Simulation summary

formula & symmetry & functional & result \\
\hline
NpSiH & Cmcm & r2SCAN meta-GGA & unscreened Drude ħω_p 2.35 eV; smallest eigenvalue of the unscreened plasma frequency tensor 1.87 eV; lowest volume plasmon energy E_p 15.80 eV; absorptance averaged over the solar spectrum in the opaque limit 51 %; visible light transmission (VLT) through a 10 nm film 32 %; spectral width of the hyperbolic regime 0.00 eV \\
Ni₄CaSbAs₂ & No. 123 & r2SCAN meta-GGA & avg. Bader vol. (Ca) 13.1 Å3; avg. Bader vol. (Ni) 13.8 Å3; avg. Bader vol. (Sb) 20.0 Å3; avg. Bader vol. (As) 20.6 Å3 \\
epsilon-magnesium hydroxyphosphate & - & r2SCAN meta-GGA & C11 187 GPa; C12 74.7 GPa; C13 75.0 GPa; C22 206 GPa; C23 77.8 GPa; C33 175 GPa \\
Sn₃Rh₄CaSr₂ & No. 115 & r2SCAN meta-GGA & CIELAB lightness 77; CIELAB a* -2; b* (CIELAB color) 3; CIELAB chroma C* 3 \\
Ir₃CaBa₄O₁₂ & No. 12 & r2SCAN meta-GGA & Ba 5p electron count per atom (filled states) 5.9; E_F-referenced center of mass of the occupied Ba 5p partial DOS -12.29 eV; Ir 5d electron count per atom (filled states) 6.4; E_F-referenced center of mass of the occupied Ir 5d partial DOS -4.55 eV; O 2p electron count per atom (filled states) 5.0; E_F-referenced center of mass of the occupied O 2p partial DOS -3.74 eV \\
YbCaNBr & No. 160 & r2SCAN meta-GGA & ΔE_hull 32 meV atom⁻¹; crystal binding energy relative to isolated atoms 4.21 eV/atom; mass density 6.41 g cm⁻³; DFT+SOC formation energy -1.648 eV/atom \\
BiLaSrBaO₆ & No. 16 & r2SCAN shifted to the HSE06 gap & RI at 589 nm (along a) 2.07; refractive index n_b at 589 nm 2.07; refractive index at 589 nm for light polarized along c 2.06 \\
Nb2VO6 & P42/mnm & r2SCAN+U & max. atomic-sphere spin moment m_s 2.04 μB; min E(other magnetic orders) − min E(altermagnetic orders) -11 meV per magnetic atom \\
AgPt₂Ge₄ & No. 12 & r2SCAN meta-GGA & real dielectric function ε_1(633 nm) -9.5; imaginary permittivity ε″ at 633 nm 17 \\
RuP₃O₉ & No. 14 & r2SCAN meta-GGA & ΔE_hull 12 meV atom⁻¹; crystal binding energy relative to isolated atoms 5.23 eV/atom; mass density 2.86 g cm⁻³ \\
C₁₆H₁₁Cl₂NOS & No. 2 & r2SCAN+rVV10 & volume 10.9 Å³ per atom \\
HgSO4·3H2O & Cc & r2SCAN+rVV10 & m_e* 0.66 m_e \\